* gaseous SeOCl, name: chlorooxoselenium: binary-encounter-Bethe (BEB) theory on Hartree-Fock orbitals with an ωB97M-V threshold (remark: not checked against measurements) peak value of the total electron ionisation cross-section Q<sub>ion</sub> 7.65 Å², electron energy at the ionization cross section maximum 76 eV
* CH<sub>2</sub>NH<sub>2</sub>* on Al/Rh-terminated RhAl(110): RPBE//rev-vdW-DF2 (remark: the same calculation in rev-vdW-DF2 missed its lab check) ΔE<sub>f</sub> (vs. CH<sub>4</sub>(g), NH<sub>3</sub>(g), H<sub>2</sub>(g)) 1.44 eV
* gas-phase reaction Fe(CO)3 → Fe(CO)2 + CO: CCSD(T)//PBE0-D3(BJ) (remark: a large T1 diagnostic; the program warned about an electronic state) bond-breaking enthalpy at 298 K 135.3 kJ mol⁻¹
* HfF4(100), reaction Hf* + 4 F* + 2 CH3SH(g) → Hf vacancy + HfF2(SCH3)2(g) + 2 HF(g) at a top Hf atom (originally bonded to 6 F), 1.52 nm² cell: RPBE//r²SCAN+rVV10 (remark: r2SCAN+rVV10 missed its lab check on which materials etch) energy of the overall reaction per atom removed 2.79 eV